First-principles data

crystal, space group, method, result
kyanite-type Al2GeO5, -, DFT-r2SCAN, ρ 4.43 g/cm^3; energy relative to the most stable decomposition products -12 meV/atom; cohesive energy 5.92 eV atom⁻¹
BaNi2Zn, R-3m, DFT-r2SCAN, ρ 6.44 g/cm^3; energy relative to the most stable decomposition products -6 meV/atom; cohesive energy 3.35 eV atom⁻¹; total DOS at the Fermi energy 0.64 per eV per atom
Ba2ZnSb, Fm-3m, DFT-r2SCAN, ρ 5.32 g/cm^3; energy relative to the most stable decomposition products 200 meV/atom; cohesive energy 2.74 eV atom⁻¹; total DOS at the Fermi energy 1.00 per eV per atom
KSmMo2O8, I-4, DFT-r2SCAN, ρ 5.01 g/cm^3; energy relative to the most stable decomposition products 15 meV/atom